Computed values

When the etch step (*N)SiF3 + H2O(g) → *NH + SiF3(OH)(g) (H2O breaking the last Si-N back bond; once the site has reacted with 2 HF; the site also has a dative bond to *NH2) on non-crystalline Si3N4 with surface concentrations [NH2] = 4.3 nm⁻² and [NH] = 4.3 nm⁻² (at the Si that starts bonded to F at 1.61, F at 1.61, F at 1.63, N at 1.73 and N at 2.15 Å, whose 1.73 Å bond breaks, 1.16 nm² cell) is calculated with RPBE//r2SCAN+rVV10 (remark: not checked against measurements; one patch of a glass that a learned potential made; one site of one small amorphous model; the surface is metastable, as it has a lower form), the E_ads = E(surface + reactant) − E(surface) − E(reactant) is -0.07 eV. We ran RPBE//r2SCAN+rVV10 on the reaction SnCl4(g) + H* → SnCl3* + HCl(g) (exchange with a surface group; the two bonds swap partners) at a surface Si atom on H-covered Si(111) (1.15 nm² cell) (remark: not checked against measurements) and found that its E(pre-reaction complex) − E(surface) − E(gas-phase reactant) is 0.20 eV. We ran r2SCAN+rVV10 on the etch step (*Ge)(*GeCl)(*Si)SiCl + HCl(g) → (*GeCl)(*Si)SiCl2 + *GeH (HCl breaking the Si-Ge back bond) on Si0.5Ge0.5(100)(2×1) with one Cl per dimer atom (1.22 nm² cell) (remark: not checked against measurements; one random arrangement of the alloy) and found that its E_ads of the reactant prior to reaction (more negative = stronger binding) is -0.17 eV and its energy of the product relative to the separated reactants is 0.20 eV. When the etch step (*O)2SiF2 + HF(g) → (*O)SiF3 + *OH (HF breaking the Si-O back bond; once the site has reacted with 1 HF) on α-cristobalite SiO2(101) with a surface fluorine density of 4.9 nm⁻² (1.63 nm² cell) is calculated with RPBE//r2SCAN+rVV10 (remark: not checked against measurements), the E_ads = E(surface + reactant) − E(surface) − E(reactant) is 0.09 eV, the energy change on forming the product from the separated reactants is 0.14 eV and the E(product) − E(separated reactants) at the best site found is -0.29 eV. We ran rev-vdW-DF2//r2SCAN+rVV10 on the reaction Ge2H6(g) → GeH3* + GeH3* (dissociative adsorption; the two halves go to facing atoms of two dimer rows) at whichever two nearby dimer atoms give the lowest path (bare Ge and bare Ge) on clean germanium (001) 2×1 surface under an equibiaxial in-plane strain of −1.5% (2.48 nm² cell) (remark: not checked against measurements) and found that its adsorption energy before reaction, E(adsorbed) − E(separated) is -0.49 eV, its E(product) − E(separated reactants) is -1.20 eV and its E(product, best site found) − E(separated reactants) is -1.60 eV. When the reaction Ge2H6(g) → GeH3* + GeH3* (dissociative adsorption) at the two atoms of one dimer (bare Si and bare Si) on otherwise H-covered Si(001)-2×1, with one Sn atom just under the site (2.36 nm² cell) is calculated with r2SCAN+rVV10 (remark: not checked against measurements), the adsorption energy before reaction, E(adsorbed) − E(separated) is -0.53 eV and the E(product) − E(separated reactants) is -2.62 eV. We ran HSE06-D3(BJ)//r2SCAN+rVV10 on the reaction SiH2(g) + CH3* → CH2(SiH3)* (insertion in a surface bond) at a surface Si atom at a step's edge on 4H-SiC(000-1) with bilayer-height steps and H termination away from the reaction site (a neighbouring Si bears H, 2.62 nm² cell) (remark: not checked against measurements; a structure isn't fully relaxed) and found that its adsorption energy before reaction, E(adsorbed) − E(separated) is -0.63 eV and its E(product) − E(separated reactants) is -2.64 eV. When the reaction Al(CH3)3(g) + NH2* → NH(Al(CH3)2)* + CH4(g) (exchange with a surface group; the two bonds swap partners) at a surface Ga atom on otherwise clean GaN(10-10) surface (a neighbouring N bears H, 1.32 nm² cell) is calculated with ωB97M-V//r2SCAN+rVV10 (remark: not checked against measurements), the adsorption energy before reaction, E(adsorbed) − E(separated) is -2.30 eV, the reaction energy from separated reactants to separated products is -1.89 eV, the reaction energy from separated reactants to adsorbed products, before desorption is -1.99 eV and the product desorption energy is 0.10 eV. When the etch step CCl4(g) → CCl3 (near the surface, with no covalent bond to it) + Cl (on 2 Hf), where the CCl3 is held as a cation (CCl4 breaking its C-Cl bond) on bare monoclinic HfO2(001) (1.06 nm² cell) is calculated with RPBE//r2SCAN+rVV10 (remark: not checked against measurements; the surface is metastable, as it has a lower form), the E_ads of the reactant prior to reaction (more negative = stronger binding) is 0.38 eV.